Simulation summary

hexagonal InS in P-6m2, hexagonal, +1.5% biaxial strain in the (0001) plane / B3PW91 / theoretical band gap Eg 1.6 eV; vs experiment: unstrained InS (orthorhombic, Pnnm): band gap = 1.9 eV
tetragonal H in I4/mmm, tetragonal, +1.2% uniaxial strain along [001] / HSE06 / theoretical band gap Eg 10.4 eV; vs experiment: H2 (solid, P63/mmc): optical gap = 10.9 eV (electronic excitation threshold at zero pressure)